Formula, Symmetry, Case, Method, Remark, Result
F solute atom in the Σ9 (114)/[11̄0] symmetric tilt GB of face-centred cubic Rh, -, 1 solute atom per 1.23 nm², RPBE, only its sign in r2SCAN was checked against measurements; the fracture surfaces are metastable, "Rice-Wang change in work of separation per solute atom, solute at its most stable site on either fracture surface (negative if embrittling) -3.45 eV"
amorphous InGaZnO4, -, "Zn atom (bonded to 5 O; 2.68 Å from the defect) at interstitial H (charge -1; as a hydroxyl; nearest metals Zn at 2.5 Å, Ga at 2.6 Å, Ga at 2.6 Å, Zn at 2.7 Å and In at 3.0 Å)", DFT (r2SCAN), "such values missed their lab check; a learned potential made the glass; it may ionize in a larger cell; metals trap two of the electrons, and in HSE06 such forms are almost never as stable as charge +1; includes a lasting rearrangement of the glass", nuclear quadrupole coupling constant C_Q of ⁶⁷Zn 16.4 MHz; electric field gradient asymmetry parameter 0.79
a vacancy of Al at the 180° domain wall on (10-10) in wurtzite AlN, -, "the zigzag inversion boundary IDB*, charge -3, one defect per 185 Å² of wall, wall moving held flat", PBEsol on r2SCAN+rVV10 geometries, not checked against measurements, "ΔE‡ for motion of the undefected domain wall, same area of wall 5.594 eV"
gaseous IrOCl3⁺, -, "doublet, cation of: trichlorooxoiridium", ωB97X-D3(BJ), -, lowest Hirshfeld spin population (N_α − N_β) on one Cl atom 0.04; highest Hirshfeld spin population among the chlorine atoms 0.09
rutile SnO₂, P4₂/mnm, "oxygen-site nitrogen (NO), charge +1, spin 1, about Cs symmetry, nucleus: Sn with 6 O at 2.06 to 2.08 Å, 3.6 Å from the atom with the most spin", PBEsol on HSE06 geometries, this charge is never the stable one; the isotropic part lacks core polarization, a_iso(¹¹⁹Sn) 34.0 MHz; anisotropic ¹¹⁹Sn hyperfine coupling constant b (A∥ = a + 2b) -0.73 MHz
OSG (SiCOH) with two methyl groups per three Si atoms (modeled as Si₂₇C₁₈O₄₅H₅₄), -, "reaction Si-CH3 + HBr → Si-Br + CH4 of one molecule with one Si-CH3 bond, a single typical 1.85 Å bond between the attacked Si (bound to 3 O, 1 C) and the leaving C (bound to 3 H, 1 Si, angles to the bond 108°, 112°, 113°)", r2SCAN+rVV10, this method missed its lab check on reaction energies; the glass is a bond-switching model, "net reaction energy (zero at infinitely separated molecule and glass, byproduct evolved as free gas, exothermic negative) -1.01 eV"
beta-Si₃N₄, -, "antisite silicon on the nitrogen sublattice (SiN), N site in a shell of 3 Si, mean radius 1.73 Å, charge states +1 and 0 with net moments of 0 μB and 1 μB respectively", HISS, "one charge is never the lowest (negative U); such barriers missed their lab check, and real ones can be far lower", "classical electron trapping barrier from configuration-coordinate potential energy curves, defect charge +1 before capture 0.49 eV; Marcus barrier for electron capture in charge state +1 0.16 eV"
wurtzite GaN, P63mc, "Si on Ga's site next to a vacancy of Ga, charge +1, spin 3/2, about C1 symmetry, nucleus: Ga with 4 N at 1.93 to 1.94 Å, 1.93 Å from the atom with the most spin", hybrid DFT (HSE06), a state with opposed spins is lower; the ground state is unsure; the isotropic part lacks core polarization, gallium-69 hyperfine parameter along the principal axis of weakest coupling -35.0 MHz; middle principal value of A(⁶⁹Ga) by magnitude -35.2 MHz; gallium-69 hyperfine parameter along the principal axis of strongest coupling -36.3 MHz
gas-phase dissociative ionization e⁻ + WO(OMe)2 → WO(OMe) + OCH3⁺ (rearranged) + 2 e⁻, -, -, r2SCAN-D4//ωB97X-D3(BJ), not checked against measurements, thermochemical threshold at 0 K 12.12 eV
gas-phase reaction WO2F2 + H2 → WO2HF + HF, -, -, r2SCAN-D4//PBE0-D3(BJ), not checked against measurements, ΔH(298 K) of reaction 132.1 kJ/mol
Si, -, "zinc–fluorine defect pair (Zn(Si)–Fᵢ), charge 0, Cs symmetry, local vibrational mode: the only one, mainly a stretch of Si-F", DFT (r2SCAN), -, ²⁸Si→³⁰Si isotope shift of the harmonic frequency for one Si atom 1.64 Å from the defect's F -9.1 1/cm
gaseous Te(vinyl)Cl, -, name: chloro(vinyl)tellurium, PBE0-D3(BJ)//ωB97X-D3(BJ), not checked against measurements, ionization energy without geometry relaxation 8.16 eV; adiabatic ionisation potential (AIP) 8.11 eV; EA_vert 0.63 eV; adiabatic electron affinity 1.65 eV; vertical electron detachment energy of the anion 2.67 eV
bare Ir(111), -, "surface Ir atom (bonded to 9 Ir, and to Hf of the adsorbate; level with the adsorbate-free surface's top heavy atom) beside intact adsorbed HfCl4, coverage 0.98 per nm²", PBEsol ΔSCF on r2SCAN+rVV10 geometries, "its lab check passed, but had no case like this", Ir 4f7/2 core-level binding energy relative to E_F (calibrated against one experimental peak) 60.41 eV; Ir 4f7/2 CLS relative to the substrate component -0.40 eV
amorphous In-Ga-Zn oxide (In:Ga:Zn = 1:3:2), -, "In atom (bonded to 6 O; 2.74 Å from the defect) at interstitial H (charge +1; as a hydroxyl; nearest metals Zn at 2.4 Å, Ga at 2.4 Å, In at 2.7 Å, Zn at 3.1 Å and In at 3.1 Å)", LAK on r2SCAN geometries, "such values missed their lab check, which had only other elements; a learned potential made the glass", ¹¹⁵In NQCC (C_Q) -204 MHz
dissociative electron attachment to gas-phase InF(OH)₂ yielding F⁻ and In(OH)₂, -, -, r2SCAN-D4//ωB97X-D3(BJ), not checked against measurements, thermochemical threshold at 0 K 1.20 eV
V_O containing one H in amorphous In_2Ga_1Zn_2O_x, -, "Ga–H–Ga bridge in charge state 0, bonds of 1.68 and 1.89 Å, min. H···O separation 2.56 Å", DFT (r2SCAN), a learned potential made the glass, Bader charge of H -0.46 e
the gas-phase dissociative ionization e⁻ + CHClBr → CHCl + Br⁺ + 2 e⁻, -, -, PBE0-D3(BJ)//ωB97X-D3(BJ), not checked against measurements; a ground state's spin is unsure, thermochemical threshold at 0 K 15.02 eV
gas-phase dissociative ionization e⁻ + Si(NMe2)2(OH) → Si(NMe2)(OH)⁺ + NMe2 + 2 e⁻, -, -, PBE0-D3(BJ)//ωB97X-D3(BJ), not checked against measurements, thermochemical threshold at 0 K 10.02 eV
gas-phase dissociative ionization e⁻ + CF2=CFCH=CH2 → CH2CHCFCF + F⁺ + 2 e⁻, -, "parent molecule: 1,1,2-trifluoro-1,3-butadiene", B2GP-PLYP-D3(BJ)//ωB97X-D3(BJ), this method's mean absolute error is over its lab check's limit, thermochemical threshold at 0 K 22.85 eV
Rh vacancy on Si-terminated B20 RhSi(110), -, "bulk-terminated, minimum-surface-energy termination", DFT (PBEsol), the same calculation in r2SCAN missed its lab check on pure metals' adatoms; a lower path may exist, "activation energy for migration along [001] 2.37 eV; ΔE_f + ΔE_m for diffusive transport along [001], stoichiometric crystal at 300 °C 3.17 eV; diffusion barrier E_m perpendicular to [001] 2.39 eV; activation energy for diffusion perpendicular to [001] (formation + migration), stoichiometric crystal at 300 °C 3.19 eV"
aqueous [Cd(OH)2(H2O)4], -, "octahedral, singlet", ωB97M-V/SMD//B3LYP-D4 with 12 explicit outer waters, -, mean sum of IAO partial charges on the outer water molecules -0.07 e
"dehydrated amorphous SiO₂ with 1.4 free OH groups per nm² and strained, exposed Si atoms", -, "reaction MoCl5 → MoCl4* + Cl* at a full inhibitor layer of butanethiol (bound by BuSH → C4H9S* + H*; 0.7 per nm²), in-plane cell area 1.45 nm², pressure of the gas 10 Pa", transition-state theory on r2SCAN+rVV10, "not checked against measurements; one patch of a glass that a learned potential made; the product can fall back, so it assumes a further step that takes 1 s; the slab has a lower form; with estimated vibrations", "log10 of the net rate per site in s⁻¹ at 250 °C, ignoring competing reactions -2.5; log10 of the net rate per site in s⁻¹ at 400 °C, ignoring competing reactions -4.4; log10 of the net rate per site in s⁻¹ at 550 °C, ignoring competing reactions -6.1"
lone Mg atom on a substrate-free pristine 1T-SnS₂ single layer, -, -, RPBE on r2SCAN+rVV10 geometries, not checked against measurements; may not be converged, "permeation barrier across the sheet, referenced to the landing site 2.67 eV"
bare C54-TiSi₂(001) slab, -, "MoO2Cl2 adsorbed on a full inhibitor layer of butanethiol (bound by BuSH → C4H9S* + H*; 5.1 per nm²), supercell area of 1.57 nm²", rev-vdW-DF2//r2SCAN+rVV10, not checked against measurements; the slab has a lower form, "molecular adsorption energy, E(surface + molecule) − E(surface) − E(molecule) -0.57 eV"